First-principles data

With HSE, we obtain for YP (F-43m) a calculated least direct gap of 2.37 eV, a density of 3.21 g/cm³ and an energy above competing phases of 573 meV/atom. Experimentally, YP (Fm-3m) has a band gap of 1.0 eV and a density of 4.388 g/cm³ (X-ray).
Calculations on LiTlPo (Pnma) with HSE yield a calculated least direct gap of 1.45 eV.
Calculations on Ir2ScKO6 (#12) with HSE yield a calculated least direct gap of 1.36 eV.
With HSE, we obtain for rhombohedral ferric fluoride a calculated least direct gap of 5.55 eV and a density of 3.35 g/cm³. In the lab, it shows a density of 3.52 g/cm³ (293 K).
With r²SCAN, we obtain for Cu2CoC3N3 (#36) a calculated least direct gap of 0.93 eV.
Calculations on USb2O6 (#36) with HSE yield a calculated least direct gap of 3.01 eV.
Calculations on RbSbS3 (P21) with HSEsol yield a calculated least direct gap of 2.56 eV, a calculated band gap with spin-orbit coupling of 2.43 eV, a density of 3.46 g/cm³ and an energy above competing phases of 42 meV/atom.
Calculations on ZnNi2TeO6 (R3) with HSE yield a calculated least direct gap of 3.16 eV.